[HSE06 hybrid DFT] V_O near the interface of m-HfO2 (001) over amorphous SiO2, 6.2 Å into the amorphous SiO2 from interface 1 (remark: one site in one model; shallow levels aren't counted; includes a wider rearrangement of the stack): q_stable at E_F = E_VBM of monoclinic HfO2 = 2 e, charge state of lowest formation energy, Fermi level at the CBM of monoclinic HfO2 = 0.00 e